DFT results

With hybrid DFT (HSE06), we obtain for V_O defect in amorphous InGaZnO4 with a low density of 5.53 g/cm³ (structure 7, 168 atoms per cell) (remark: a learned potential made the glass; not checked against measurements; the RPA puts such levels lower in energy; corrected for the glass's own relaxation) an EC − ε(+2/0) with each charge state at its lowest-energy site of -0.03 eV.